Simulation summary

Crystal & Space group & System & Method & Remark & Result \\
\hline
CsAl2TaO6 & I41/a & - & DFT-HSE06 & without LO-TO splitting & highest zone-center phonon 1018 cm-1 \\
AgGa2Si2AsP4 & C2 & temperature: 300, grain: 50 & Boltzmann equation in the hybrid HSE06 & - & mean lattice thermal conductivity at 300 K by the Boltzmann equation in HSE06 12.78 W/(m K); lattice thermal conductivity in its worst direction at 300 K by the Boltzmann equation in HSE06 12.08 W/(m K); ratio of the best direction's lattice thermal conductivity to the worst's at 300 K by the Boltzmann equation in HSE06 1.13; mean width of the phonons, as a share of their frequency, at 300 K by the Boltzmann equation in HSE06 0.72 %; share of the lattice thermal conductivity that is tunnelling between modes at 300 K by the Boltzmann equation in HSE06 0.57 %; mean lattice thermal conductivity in HSE06 at 300 K in grains of 50 nm 2.9 W/(m K) \\
Ca3YO4 & I4/mmm & wavelength: 633, thickness: 10 & DFT-PBEsol & - & least plasma energy over polarisations 3.74 eV; ratio of the second-greatest to the greatest of the three principal plasma energies 1; width of the clear window above the lowest plasmon 2.74 eV; reflectance at 633 nm 67 %; plasmonic quality −ε1/ε2 at 633 nm 2.30; lightness L* 54 \\
PoO(SeO3) & Pmc21 & - & r2SCAN+rVV10 & - & magnetic moment 0.00 μB/atom \\
Hf₆WO₆N₆ & R3̄, rhombohedral & - & DFT-r2SCAN & - & bulk modulus 252 GPa \\
CaOs₂O₆ & P3̄1m, trigonal & - & HSE06, on the structure from r2SCAN & - & electronic permittivity 5.81 \\
TlCr₃V₂S₈ & Cm, monoclinic & - & DFT-r2SCAN & - & largest atomic moment 2.73 μB; magnetisation 0.00 T; lead of parallel spins over the best other order -20 meV per magnetic atom \\
copper titanate & Imm2, orthorhombic & - & r2SCAN+U & - & formation energy -2.22 eV/atom \\